crystal, space group, case, functional, remark, net magnetization [μ_B/atom]
vanadium(IV) oxide, I41/amd, -, DFT (PBE), -, 0.33
Ge2 Ta1 V1, R-3m, -, TPSS, not the ground state, 0.28
Co1 F6 K2 Mn1, P4/mmm, -, DFT-LDA, not the ground state, 0.77
Br4 Cr4 O1 S3, -, "2D form, +0.5% in-plane biaxial strain", PBE+U, -, 1.00